First-principles data

[PBEsol on rescaled r²SCAN geometries] hexagonal Ru [P6₃/mmc], freestanding 0.7 nm thick membrane with (10-10) surface orientation, made, 6 atomic layers thick, both surfaces Ru-terminated and cut 0.78 Å above the subsurface layer, top surface covered by an ordered N overlayer of 8.7 atoms nm⁻² (remark: functionals differ widely on its moments): DOS at E_F per conductor atom = 1.18 states/(eV atom)
[r2SCAN] cubic Al3 Sc1 [Pm-3m], freestanding 1.02 nm thick membrane with (100) surface orientation, made, 5 atomic layers, Al-terminated on both sides, ordered N adlayer of 6 atoms/nm² on the top surface: DOS at E_F per conductor atom = 0.291 states/(eV atom)
[PBEsol] Ta2N [P-3m1], randomly placed Ta vacancies, 3.0 per 100 lattice sites, or 5% of the Ta sites: N(E_F) = 0.40 states/(eV atom)
[r²SCAN on PBEsol geometries] cubic Ni3 Si1 [Pm-3m], random vacancies on the Ni sublattice, concentration 8% on the nickel sublattice, 5.8 per 100 sites overall: N(E_F) = 0.47 states/(eV atom)
[r²SCAN on PBEsol geometries] TiSi2 [Fddd], randomly placed interstitial H atoms, 6.2 per 100 lattice sites: N(E_F) = 0.26 states/(eV atom)
[LDA on PBEsol geometries] cubic C1 Ta1 [Fm-3m], Si randomly substituted for Ta, concentration 12% on the tantalum sublattice, 5.8 per 100 sites overall: N(E_F) = 0.28 states/(eV atom)
[r²SCAN on PBEsol geometries] amorphous Ni5Al3, melt-quenched (remark: a learned potential made the glass): DOS at the Fermi level = 0.58 states/(eV atom), energy above the Cmmm crystal = 0.182 eV/atom
[PBEsol on rescaled r²SCAN geometries] cubic Al1 Rh1 [Pm-3m], free-standing [100] nanowire (d = 1.46 nm), 38 atoms/cell, cell formula Al₁₉Rh₁₉: N(E_F) = 0.285 states/(eV atom)
[r2SCAN] cubic Co1 Si1 [P2₁3], free-standing [111] nanowire (d = 0.59 nm), 20 atoms/cell, cell formula Co₁₀Si₁₀ (remark: a lower magnetic state may have been missed; magnetic here, unlike the bulk, perhaps spuriously): N(E_F) = 0.360 states/(eV atom)
[PBEsol] CaSi2 [R-3m], randomly placed Ca atoms on Si sites, 6.1 per 100 lattice sites, or 9% of the Si sites (remark: the lattice partly rebuilt itself on relaxing; a cell changed shape, which a film might not allow): N(E_F) = 0.28 states/(eV atom)
[r2SCAN] cubic Al1 Ru1 [Pm-3m], freestanding 0.78 nm thick membrane with (111) surface orientation, made, 9 atomic layers, Al-terminated on both sides, ordered O adlayer of 6.5 atoms/nm² on the top surface: DOS at E_F per conductor atom = 0.471 states/(eV atom)
[r²SCAN on rescaled PBEsol geometries] cubic Al1 Co1 [Pm-3m], freestanding 1.2 nm thick membrane with (110) surface orientation, made, 6-layer slab: N(E_F) = 0.518 states/(eV atom)
[PBEsol on rescaled r²SCAN geometries] cubic Cu [Fm-3m], free-standing [111] nanowire (d = 0.85 nm), 31 atoms per period: N(E_F) = 0.468 states/(eV atom)
[r²SCAN on PBEsol geometries] orthorhombic Ir1 Si1 [Pnma], Si randomly substituted for Ir, concentration 12% on the iridium sublattice, 6.0 per 100 sites overall (remark: a cell changed shape, which a film might not allow): N(E_F) = 0.20 states/(eV atom)
[PBEsol on rescaled r²SCAN geometries] TiN [Fm-3m], free-standing 0.64 nm thick (100) film, 3 atomic layers, with 5.6 N atoms/nm² adsorbed in an ordered layer on the top face: DOS at E_F per conductor atom = 0.390 states/(eV atom)
[RPBE on rescaled r²SCAN geometries] cubic Al1 Ni1 [Pm-3m], free-standing [111] nanowire (d = 1.07 nm), 38 atoms/cell, cell formula Al₁₉Ni₁₉: N(E_F) = 0.419 states/(eV atom)
[RPBE on rescaled r²SCAN geometries] Al [Fm-3m], free-standing 2.96 nm thick (110) film, 21 atomic layers: N(E_F) = 0.453 states/(eV atom)
[RPBE on rescaled r²SCAN geometries] cubic Ru1 Si1 [Pm-3m], free-standing [100] nanowire (d = 0.47 nm), 4 atoms/cell, cell formula Ru₂Si₂: N(E_F) = 1.28 states/(eV atom)
[PBEsol on rescaled r²SCAN geometries] NiSi2 [Fm-3m], free-standing 1.24 nm thick (111) film, 12 atomic layers, both faces Si-terminated and cut 0.78 Å above the next Ni layer, with 8 F atoms/nm² adsorbed in an ordered layer on the top face: DOS at E_F per conductor atom = 0.238 states/(eV atom)
[RPBE on rescaled PBEsol geometries] cubic Pt [Fm-3m], freestanding 0.42 nm thick membrane with (110) surface orientation, made, 3-layer slab: N(E_F) = 1.55 states/(eV atom)
[r2SCAN] cubic Ta [Im-3m], freestanding 0.94 nm thick membrane with (110) surface orientation, made, 4-layer slab: N(E_F) = 1.08 states/(eV atom)
[PBEsol on rescaled r²SCAN geometries] tetragonal Al2 Cu1 [I4/mcm], freestanding 1.7 nm thick membrane with (100) surface orientation, made, atomic layers: 17, termination: Al on both faces, as-cut spacing to next Al layer: 1.09 Å: N(E_F) = 0.337 states/(eV atom)
[r2SCAN] tetragonal As1 Nb1 [I4₁md], free-standing [110] nanowire (d = 0.61 nm), 8 atoms/cell, cell formula Nb₄As₄ (remark: partly reconstructed from the ideal cut): N(E_F) = 0.289 states/(eV atom)
[LDA on PBEsol geometries] HfSi2 [Cmcm], randomly placed Hf vacancies, 5.9 per 100 lattice sites, or 18% of the Hf sites: N(E_F) = 0.27 states/(eV atom)